Calculations on a Hf atom (in C4H13HfN2O; bonded to O and 2 N, and to 2 O of the surface) of the adsorbed product of the step O-Hf(NMe2)3* + H2O → O-Hf(NMe2)2(OH)* + HNMe2 (earlier: Hf(NMe2)4 binds at O-H and loses NMe2 as HNMe2) on hydroxylated monoclinic HfO2(-111), with 2.3 terminal OH and 2.3 bridging OH per nm² (coverage 0.76 per nm²) with PBEsol ΔSCF on r2SCAN+rVV10 geometries (remark: its lab check passed, but had no case like this; the product may have lower forms; less sure for a transition metal in a compound) yield a ΔBE(Hf 4f7/2) vs. the substrate peak of -0.35 eV. Calculations on a Hf atom (in C11H25HfN3; bonded to 3 N and 5 C, and to O of the surface) of reacted HfCp(NMe2)3 (turned into C11H25HfN3 (with H2 from the slab, on O)) on α-quartz SiO2(0001) with 9.7 geminal silanols per nm² (coverage 0.70 per nm²) with r2SCAN ΔSCF on r2SCAN+rVV10 geometries (remark: not checked against measurements; other products may be lower; less sure for a transition metal in a compound) yield a Hf 4f7/2 BE shift vs. Hf bound to 3 N and 5 C in CpHf(NMe2)3 vapor of 1.81 eV, an initial-state part of the Hf 4f7/2 shift (relative to Hf bonded to 3 N and 5 C in gaseous HfCp(NMe2)3) of 2.38 eV and a final-state (screening) part of the Hf 4f7/2 shift (relative to Hf bonded to 3 N and 5 C in gaseous HfCp(NMe2)3) of -0.57 eV.